{"compound": "amorphous Si3N4 with NH2 and NH site densities of 4.3 and 4.3 nm⁻², respectively, vs. amorphous SiO2 with an OH site density of 4.1 nm⁻²", "system": "initial uptake of bis(cyclopentadienyl)dihydridomolybdenum with no inhibitor, gas-phase precursor at a pressure of 10 Pa", "method": "transition-state theory on HSE06-D3(BJ)//r²SCAN+rVV10 (no better than guessing on published processes)", "remark": "r2SCAN+rVV10 missed its lab check on sticking probabilities; first steps on ideal surfaces, not a film's selectivity; one patch of a glass that a learned potential made; the slab has a lower form; this approach missed its lab check on selectivity; uptake on SiO2 may be too high", "log10[uptake rate on Si3N4 / uptake rate on SiO2] at 350 °C": -10.0}